First-principles data

hexagonal La₂O₂S, electrons as charge carriers / HSE06+SOC / S at carrier concentration 1e+18 cm⁻³ and T = 300 K -531 μV K⁻¹ / S at carrier concentration 1e+19 cm⁻³ and T = 300 K -335 μV K⁻¹ / S at carrier concentration 1e+20 cm⁻³ and T = 300 K -157 μV K⁻¹ / S at carrier concentration 1e+21 cm⁻³ and T = 300 K -73 μV K⁻¹
AgCu₂PS₄ in Pmn2₁, electrons as charge carriers / r2SCAN+SOC / S at carrier concentration 1e+18 cm⁻³ and T = 300 K -327 μV K⁻¹ / S at carrier concentration 1e+19 cm⁻³ and T = 300 K -154 μV K⁻¹ / S at carrier concentration 1e+20 cm⁻³ and T = 300 K -109 μV K⁻¹ / S at carrier concentration 1e+21 cm⁻³ and T = 300 K -61 μV K⁻¹
Ca₂GeS₃ in Immm, electrons as charge carriers / r2SCAN+SOC / S at carrier concentration 1e+18 cm⁻³ and T = 300 K -518 μV K⁻¹ / S at carrier concentration 1e+19 cm⁻³ and T = 300 K -322 μV K⁻¹ / S at carrier concentration 1e+20 cm⁻³ and T = 300 K -137 μV K⁻¹ / S at carrier concentration 1e+21 cm⁻³ and T = 300 K -42 μV K⁻¹
Rb₂NiF₆ in Fm-3m, electrons as charge carriers / r2SCAN+U+SOC (remark: The electrons are so heavy that they may hop rather than move in bands, which the calculation assumes) / S at carrier concentration 1e+18 cm⁻³ and T = 300 K -741 μV K⁻¹ / S at carrier concentration 1e+19 cm⁻³ and T = 300 K -543 μV K⁻¹ / S at carrier concentration 1e+20 cm⁻³ and T = 300 K -346 μV K⁻¹ / S at carrier concentration 1e+21 cm⁻³ and T = 300 K -160 μV K⁻¹